First-principles data

Pr-doped m-ZrO2 (P21/c), 12.5 cat% Pr, with 3.12% compensating O vacancies, stress-free, one quasi-random Zr28Pr4O62 cell / DFT (r2SCAN) / average low-frequency dielectric constant at constant strain 20.9 / lowest principal clamped static permittivity ε^S 17.8 / intermediate principal value of the clamped static dielectric tensor 21.5 / largest principal static dielectric constant at fixed strain 23.2
one H2 molecule on free-standing monolayer 1H-MoS2 with a vacancy of one Mo and three of its S neighbours (cut from the upper face), chemisorbed / r2SCAN+rVV10 (remark: the defect has reconstructed, with an atom moved to another site; one such state, which may not be the lowest) / calculated E_LUMO − E_HOMO at Γ (77 sheet atoms per periodic cell) 0.92 eV